First-principles data

wurtzite AlN | the Bethe-Salpeter equation (on r²SCAN's bands, from G0W0's gap) | calculated excitation energy of the lowest bright exciton (using the G0W0 quasiparticle gap) 6.18 eV